First-principles data

At the r2SCAN level, ordered Zr0.5Ti0.5N (I4_1/amd, No. 141) shows a volume of 10.9 Å³ per atom.

According to HSE06, NaBa2CuO4 (I4/mmm) has a theoretical band gap of 2.29 eV.

At the r²SCAN, from the Fermi surface level, Sc2Re2C3 (C2/m, No. 12) shows a mean plasma frequency of 4.01 eV.

According to r2SCAN, SrGa2AsH2 (P1, No. 1) has a theoretical Kane energy of the transition across the least direct gap of 6.04 eV and a theoretical height of the onset of absorption above the band gap of 0.05 eV.